Computed values

formula & space group & system & functional & density of states within about 0.4 eV of the Fermi level [states/eV per atom] \\
\hline
orthorhombic VMo₃Ru₁₂ & Imm2, #44 & - & HSE & 0.872 \\
orthorhombic Cu₃AsS₄ & - & mercury-for-copper substitution (HgCu) (site 1 of 2), sublattice concentration 1/12 & GGA-PBEsol & 0.288 \\
orthorhombic Sc₆Ru₅ & Immm, #71 & - & WC & 0.738 \\
monoclinic Ba₄BiTeO & P2₁/m, #11 & neutral bismuth vacancy (VBi), 28-atom supercell & rev-vdW-DF2 & 0.759 \\